First-principles data

GGA-PBEsol predicts that tetragonal SmMn₂Si₂ (samarium manganese silicide) (I4/mmm) (-3% equibiaxial strain in (001)) (remark: without LO-TO splitting) has a highest Γ-point phonon frequency of 403 cm⁻¹.
PBE0 predicts that In8SeSTe6 (Cmm2) (+3% uniaxial strain along [001], other dimensions held) has a computed direct gap E_g,dir of 1.254 eV.